Calculated properties

According to r2SCAN meta-GGA, a neutral O vacancy (2-fold site) in Cu3P2O8 [R3] (26-atom simulation cell) (remark: not the ground state) has a theoretical largest gap near EF of 2.314 eV and a theoretical energy separation between the highest filled and lowest empty states of 0.291 eV.
According to r2SCAN+D3(BJ), Al substituting for Be in Fr2BeSe2 [Ibam] (1 in 6) has a ΔE_sub of 1.13 eV.